Computed values

PBEsol run on MgAg2SbS4 (I-42m, No. 121) finished: bulk modulus = 58 GPa
rVV10 run on Al4Se3S3 (Cm, No. 8), +0.5% [001] uniaxial strain finished: lowest optical phonon at the zone centre (negative if imaginary) = 51.49 cm⁻¹
PBEsol run on Ti2VSi3 (Amm2), +0.8% biaxial strain in the (100) plane (remark: without LO-TO splitting) finished: top optical phonon = 408 cm⁻¹
HSE06 run on ScIrGa2 (Cmcm) finished: elastic Debye temperature = 269.6 K
MACE-MPA-0 (machine-learned potential) run on AgIn2NiSb2 (F222, No. 22) finished: highest zone-centre vibration of the computed cell = 143.5 cm⁻¹
r2SCAN run on CaAg2Se2 (P-3m1, No. 164) finished: mean electron mass = 0.14 electron masses
rVV10 run on Pd3TeSe5 (R3) finished: lowest optical phonon at the zone centre (negative if imaginary) = 88.00 cm⁻¹
HSE06+D3(BJ) run on AsBi3P2 (Cm, No. 8) (remark: doubtful: the gap is so narrow that the bands may be inverted) finished: mean electron mass = 0.25 electron masses
r2SCAN+rVV10 run on Be3CdSeTe3 (R3m), on the lattice of Be3ZnSeTe3 finished: calculated smallest direct gap = 1.485 eV
PET-OMAD-S (machine-learned potential) run on Ge4SSe2Te (C2/m, No. 12) finished: volume = 21.9 Å³ per atom
PBEsol run on Bi2InTe2Se2Cl (Cm, No. 8) finished: volume = 28.4 Å³ per atom
r2SCAN+D3(BJ) run on LiRhS2 (P-3m1, No. 164), applied [0001]–[1-100] shear of +1.5% (remark: without LO-TO splitting) finished: top optical phonon = 341 cm⁻¹
HSE06 run on Rb3WO3F3 (R3, No. 146) finished: density = 4.641 g/cm³, mean distance to the nearest neighbour = 2.184 Å, lattice constant a = 6.504 Å, lattice constant c = 15.97 Å, mean distance from the W site to its 3 nearest neighbours = 1.768 Å
DD-RSH-CAM run on HfSnO4 (P-421m, No. 113) finished: calculated smallest direct gap = 5.751 eV
PBEsol run on Al4NSb3 (I-42m), +1.5% uniaxial strain along [110] (remark: without LO-TO splitting) finished: top optical phonon = 561 cm⁻¹
r2SCAN+SOC run on ZrMo5 (Cmmm, No. 65) finished: density of states within about 0.2 eV of the Fermi level = 0.460 states/eV per atom
r2SCAN run on BaSr2FeO5 (Immm, No. 71) finished: energy of formation = -2.55 eV per atom
PET-MAD-S 1.6+D3(BJ) (machine-learned potential) run on Na4Be4As3P (Imm2, No. 44) finished: shear modulus (Hill average) = 40.04 GPa, Young's modulus (Hill average) = 94.15 GPa, highest zone-centre vibration of the computed cell = 655.3 cm⁻¹, energy of mixing from NaBeP and NaBeAs in the P63/mmc structure = 3.424 meV/atom, Poisson's ratio (Hill average) = 0.176, longitudinal speed of sound in a polycrystal = 5.822 km/s
PBEsol run on Ti3V3C5N (P4/mmm, No. 123) finished: density of states within about 0.4 eV of the Fermi level = 0.453 states/eV per atom
HSEsol run on BaCa2S3 (Immm) finished: transverse speed of sound in a polycrystal = 3.188 km/s, elastic Debye temperature = 356.7 K
HSE06 run on Y3Au3Ag3Al2Ga (Imm2), +1.2% uniaxial strain along [001] finished: calculated band gap = 0.00 eV
SCAN+rVV10 run on Hf2TiSnC4 (P3m1, No. 156) finished: energy of formation = -0.15 eV per atom
HSE12 run on HfMoNiSi2 (I-4m2, No. 119), in the unit cell of HfCoNiSi2 finished: lowest optical phonon at the zone centre (negative if imaginary) = 128.4 cm⁻¹
LDA run on ScInAl2N4 (R-3m), -3.6% biaxial strain in the (0001) plane, other dimensions held finished: energy relative to the unstrained cell = 53.30 meV/atom, mean in-plane stress, positive in tension = -25.72 GPa